First-principles data

TiGe2O6 [C2/c] by r²SCAN → energy above hull (E_hull) 51 meV per atom, atomization energy per atom 5.55 eV/atom, crystal density 4.15 g/cc